{"formula": "La3O7Sb", "sg": "Cmcm", "xc": "r2SCAN+rVV10", "modulus of rigidity [GPa]": 70, "Young's modulus [GPa]": 178}